Computed values

* InGaZnO4 (amorphous), Zn atom (bonded to 5 O; to 4 O without the defect; 3.43 Å from the defect) at an O vacancy holding two H (charge +2; as one H on metal and a hydroxyl; the missing O was bonded to 1 In and 2 Ga; nearest metals Ga at 1.9 Å, Ga at 2.1 Å, In at 2.3 Å, Zn at 2.9 Å and Zn at 3.1 Å): LAK on r2SCAN geometries (remark: such values missed their lab check; a learned potential made the glass; includes a lasting rearrangement of the glass) ⁶⁷Zn quadrupolar coupling constant C_Q 5.9 MHz